We ran r2SCAN-D4//ωB97X-D3(BJ) on the gas-phase dissociative electron attachment e⁻ + CoF → Co + F⁻ (remark: not checked against measurements; a ground state's spin is unsure) and found that its thermodynamic energy threshold E_thr at 0 K is 1.41 eV.
When the gas-phase dissociative ionization e⁻ + iBu → Me2C=CH2 + H⁺ + 2 e⁻ (parent molecule: isobutyl radical) is calculated with CCSD(T)//ωB97X-D3(BJ) (remark: not checked against measurements), the thermodynamic energy threshold E_thr at 0 K is 14.86 eV.
When the gas-phase ion-pair formation e⁻ + InF2(OH) → InF(OH)⁺ + F⁻ + e⁻ is calculated with B2GP-PLYP-D3(BJ)//ωB97X-D3(BJ) (remark: not checked against measurements), the thermodynamic energy threshold E_thr at 0 K is 9.40 eV.
When the gas-phase dissociative ionization e⁻ + cyclohexene → C6H9 (SMILES [CH]1C=CCCC1) + H⁺ + 2 e⁻ is calculated with PBE0-D3(BJ)//ωB97X-D3(BJ), the thermodynamic energy threshold E_thr at 0 K is 16.98 eV.
We ran CCSD(T)//ωB97X-D3(BJ) on the gas-phase dissociative ionization e⁻ + FeOBr → FeBr + O⁺ + 2 e⁻ (remark: not checked against measurements; a large triples correction; a ground state's spin is unsure) and found that its thermodynamic energy threshold E_thr at 0 K is 18.34 eV.
When the gas-phase dissociative electron attachment e⁻ + Mg(O2CH)2 → Mg(O2CH) + O2CH⁻ is calculated with ωB97M-V//ωB97X-D3(BJ) (remark: not checked against measurements), the thermodynamic energy threshold E_thr at 0 K is 2.23 eV.
We ran B2GP-PLYP-D3(BJ)//ωB97X-D3(BJ) on the gas-phase dissociative ionization e⁻ + Hnacnac → CH3NHCCHC(CH3)NCH3 + CH3⁺ + 2 e⁻ (parent molecule: N,N'-dimethyl-2,4-pentanediimine (enamine)) (remark: this method's mean absolute error is over its lab check's limit) and found that its thermodynamic energy threshold E_thr at 0 K is 14.00 eV.
We ran CCSD(T)//ωB97X-D3(BJ) on the gas-phase dissociative electron attachment e⁻ + GeMe2(SiH3) → GeMe2 + SiH3⁻ (remark: not checked against measurements; a structure keeps a stray imaginary mode) and found that its thermodynamic energy threshold E_thr at 0 K is 0.54 eV.
We ran B2GP-PLYP-D3(BJ)//ωB97X-D3(BJ) on Ge(SH)⁻ formation through loss of neutral SH in DEA to gaseous Ge(SH)2 (remark: not checked against measurements) and found that its thermodynamic energy threshold E_thr at 0 K is 2.34 eV.
We ran B2GP-PLYP-D3(BJ)//ωB97X-D3(BJ) on the gas-phase ion-pair formation e⁻ + As(OMe) → As⁻ + OCH3⁺ (rearranged) + e⁻ (remark: not checked against measurements) and found that its thermodynamic energy threshold E_thr at 0 K is 9.19 eV.
When the gas-phase dissociative electron attachment e⁻ + SiH(NMe2) → Si(NMe2) + H⁻ is calculated with r2SCAN-D4//ωB97X-D3(BJ) (remark: not checked against measurements), the thermodynamic energy threshold E_thr at 0 K is 2.39 eV.
We ran ωB97M-V//ωB97X-D3(BJ) on MoCl4⁻ formation through loss of neutral OH in DEA to gaseous MoCl4(OH) (remark: not checked against measurements) and found that its thermodynamic energy threshold E_thr at 0 K is -0.53 eV.
When the gas-phase dissociative ionization e⁻ + Cu(acac)(PF3) → Cu(acac)⁺ + PF3 + 2 e⁻ (acac: acetylacetonato) is calculated with ωB97M-V//ωB97X-D3(BJ) (remark: not checked against measurements; the double hybrid and the other functionals disagree), the thermodynamic energy threshold E_thr at 0 K is 9.06 eV.
We ran B2GP-PLYP-D3(BJ)//ωB97X-D3(BJ) on the gas-phase dissociative ionization e⁻ + SiH(NEt2)2 → SiH(NEt2)⁺ + NEt2 + 2 e⁻ (remark: not checked against measurements) and found that its thermodynamic energy threshold E_thr at 0 K is 9.91 eV.
When the gas-phase dissociative ionization e⁻ + La(OMe)3 → La(OMe)2 + OCH3⁺ (rearranged) + 2 e⁻ is calculated with PBE0-D3(BJ)//ωB97X-D3(BJ) (remark: not checked against measurements), the thermodynamic energy threshold E_thr at 0 K is 11.75 eV.
We ran CCSD(T)//ωB97X-D3(BJ) on the gas-phase dissociative ionization e⁻ + HfCpCl2 → HfCl2 + Cp⁺ + 2 e⁻ (remark: not checked against measurements; spin-contaminated) and found that its thermodynamic energy threshold E_thr at 0 K is 13.02 eV.
When electron-impact cracking of AsHI gas to AsI⁺ + H + 2e⁻ is calculated with ωB97M-V//ωB97X-D3(BJ) (remark: not checked against measurements), the thermodynamic energy threshold E_thr at 0 K is 11.18 eV.
We ran PBE0-D3(BJ)//ωB97X-D3(BJ) on the gas-phase ion-pair formation e⁻ + AlCl3(py) → AlCl2(py)⁺ + Cl⁻ + e⁻ (py: pyridine) (remark: not checked against measurements) and found that its thermodynamic energy threshold E_thr at 0 K is 7.27 eV.
When the gas-phase dissociative electron attachment e⁻ + ZrCl2I → ZrCl2 + I⁻ is calculated with ωB97M-V//ωB97X-D3(BJ) (remark: not checked against measurements), the thermodynamic energy threshold E_thr at 0 K is 0.76 eV.
We ran r2SCAN-D4//ωB97X-D3(BJ) on the Cl-loss channel forming SnClI2⁻ in DEA to gaseous SnCl2I2 (remark: not checked against measurements) and found that its thermodynamic energy threshold E_thr at 0 K is -0.49 eV.
When the gas-phase ion-pair formation e⁻ + Sn(tBu)(NMe2)3 → Sn(tBu)(NMe2)2⁺ + NMe2⁻ + e⁻ is calculated with r2SCAN-D4//ωB97X-D3(BJ) (remark: not checked against measurements), the thermodynamic energy threshold E_thr at 0 K is 7.68 eV.
When OH⁻ formation via the gas-phase ion-pair process Al(OH) + e → OH⁻ + Al⁺ + e is calculated with r2SCAN-D4//ωB97X-D3(BJ) (remark: not checked against measurements), the thermodynamic energy threshold E_thr at 0 K is 10.00 eV.
When the gas-phase dissociative ionization e⁻ + NbF5(AsH3) → NbF5⁺ + AsH3 + 2 e⁻ is calculated with r2SCAN-D4//ωB97X-D3(BJ) (remark: not checked against measurements), the thermodynamic energy threshold E_thr at 0 K is 13.55 eV.
When the gas-phase ion-pair formation e⁻ + PtMe(cod) → PtMe⁻ + cod⁺ + e⁻ (cod: 1,5-cyclooctadiene) is calculated with ωB97M-V//ωB97X-D3(BJ) (remark: not checked against measurements), the thermodynamic energy threshold E_thr at 0 K is 9.36 eV.
When the gas-phase dissociative electron attachment e⁻ + Cu(OH)(dmap) → Cu(OH) + dmap⁻ (dmap: 1-dimethylamino-2-propoxo) is calculated with ωB97M-V//ωB97X-D3(BJ) (remark: not checked against measurements), the thermodynamic energy threshold E_thr at 0 K is 1.46 eV.
We ran CCSD(T)//ωB97X-D3(BJ) on the gas-phase dissociative electron attachment e⁻ + BH2Me → BHMe + H⁻ (remark: not checked against measurements) and found that its thermodynamic energy threshold E_thr at 0 K is 3.71 eV.
We ran PBE0-D3(BJ)//ωB97X-D3(BJ) on dissociative ionization of gaseous TaH by electron impact to give Ta + H⁺ + 2 e⁻ (remark: not checked against measurements; a ground state's spin is unsure; an atom's spin-orbit lowering may be too small) and found that its thermodynamic energy threshold E_thr at 0 K is 15.96 eV.
When the gas-phase dissociative ionization e⁻ + SeCl(NMe2) → SeCl + NMe2⁺ + 2 e⁻ is calculated with CCSD(T)//ωB97X-D3(BJ) (remark: not checked against measurements; a ground state's spin is unsure; the ion is taken intact, though it has a lower isomer), the thermodynamic energy threshold E_thr at 0 K is 11.34 eV.
When Ti(NH2)⁻ formation through loss of neutral NH2 in DEA to gaseous Ti(NH2)2 is calculated with CCSD(T)//ωB97X-D3(BJ) (remark: not checked against measurements), the thermodynamic energy threshold E_thr at 0 K is 3.35 eV.
We ran B2GP-PLYP-D3(BJ)//ωB97X-D3(BJ) on the electron-induced dipolar dissociation of gaseous AsOI into I⁻ and AsO⁺ (remark: not checked against measurements) and found that its thermodynamic energy threshold E_thr at 0 K is 7.52 eV.
When the gas-phase dissociative ionization e⁻ + RhS2 → RhS + S⁺ + 2 e⁻ is calculated with PBE0-D3(BJ)//ωB97X-D3(BJ) (remark: not checked against measurements; a ground state's spin is unsure; a species has a lower, rearranged form), the thermodynamic energy threshold E_thr at 0 K is 13.63 eV.
We ran B2GP-PLYP-D3(BJ)//ωB97X-D3(BJ) on the electron-induced dipolar dissociation of gaseous CH2F2 into F⁻ and CH2F⁺ (remark: not checked against measurements) and found that its thermodynamic energy threshold E_thr at 0 K is 10.66 eV.